Within DFT (PBEsol), Hf<sub>2</sub>IrSi<sub>2</sub> (C2/m, no. 12) is found to have a density of states within about 0.4 eV of the Fermi energy of 0.357 states/eV per atom.

Within MS1, Co<sub>5</sub>Fe<sub>3</sub>Pd<sub>2</sub> (P3m1, no. 156) is found to have a density of states within about 0.4 eV of the Fermi energy of 0.835 states/eV per atom, a spin polarization ratio near the Fermi energy of -59.74 % and a max. atomic spin moment m<sub>s</sub> of 2.843 Bohr magnetons.